Calculated properties

HfZrTi$_2$N$_4$ in P4mm, Pb substitutional on Ti ($\mathrm{Pb_{Ti}}$) (site 2 of 2), 1 in every 8 substituted | DFT (PBEsol) | electronic density of states near the Fermi level (within about 0.4 eV) 0.365 states/eV per atom
hexagonal ditantalum nitride in P-31m, Bi substitutional on Ta ($\mathrm{Bi_{Ta}}$), 1 in every 18 substituted | optB88-vdW | electronic density of states near the Fermi level (within about 0.4 eV) 0.409 states/eV per atom
NbSeSI$_2$ in P-1, atomically thin sheet, 1-layer-thick film | HSE06+D3 | average nearest-neighbor distance 2.528 angstrom | out-of-plane distance between the outermost atoms 4.344 angstrom | lattice parameter a 7.100 angstrom | cell parameter along the b axis 11.82 angstrom
NiPd$_3$Pt$_4$Sn$_4$ in Cm | PET-OMat-S (machine-learned potential) (remark: doubtful: a label or description may not fit the structure that was computed) | energy of mixing ΔE$_{mix}$ (reference states: PdPtSn and NiPtSn, both in space group P21/m) 14.70 meV per atom
LaPdCd in P31m, neutral Cd-site vacancy ($\mathrm{V_{Cd}}$), 27 atoms per supercell, pure elements as reference | PET-OMat-S (machine-learned potential) | defect formation energy 1.43 eV
MgCd$_2$ZnTe$_2$S$_2$ in Cmm2 | DFT-LDA | conduction-band effective mass 0.12 m_0
Rb$_2$MoWCl$_{12}$ in R-3m | SevenNet-0 (machine-learned potential) (remark: doubtful: it relaxed to a cell whose proportions differ from the given one's by over 8%) | highest Γ-point phonon frequency of the simulation cell 344.4 cm^-1 | energy of mixing ΔE$_{mix}$ (reference states: RbWCl$_6$ and RbMoCl$_6$, both in space group R-3m) -3.568 meV per atom
aluminum niobate in P2/c, (0 0 1) surface, 9.7 Å thick | DFT-LDA (remark: doubtful: it includes the strain energy of another functional's geometry) | E$_{surf}$ 1.73 J m-2
Ba$_2$GaAsP in Pmmn, (1 0 0) surface, 6.4 Å thick | DFT (PBEsol) | electronic density of states near the Fermi level (within about 0.2 eV) 0.369 states/eV per atom
VTaO$_4$ in I-4m2, neutral vanadium-site vacancy ($\mathrm{v_{V}}$), 30 atoms per supercell, pure elements as reference | hybrid DFT (HSE06) (remark: doubtful: it includes the strain energy of another functional's geometry) | defect formation energy 5.49 eV
CsRbCd$_2$P$_2$ in P-3m1, (11-20) surface, 8.8 Å thick | DFT (PBEsol) | E$_{surf}$ 0.42 J m-2
RhPdCuIn in F-43m, Ag substitutional on Rh ($\mathrm{Ag_{Rh}}$), 1 in every 8 substituted | WC (remark: doubtful: it includes the strain energy of another functional's geometry) | ΔE$_{sub}$ 0.58 eV